HSE06 on r2SCAN+rVV10 geometries predicts that a 7-layer-thick WSe2 film stacked AbA-BcB-CaC-AbA-BcB-CaC-AbA (stacking listed bottom to top, anions in uppercase) (remark: not checked against measurements) has a projected weight of the lowest-energy conduction band state on layer 4 from the bottom of 12 %, a projected weight of the lowest-energy conduction band state on layer 5 from the bottom of 4 %, a projected weight of the lowest-energy conduction band state on layer 6 from the bottom of 1 % and a projected weight of the lowest-energy conduction band state on layer 7 from the bottom of 0.00 %.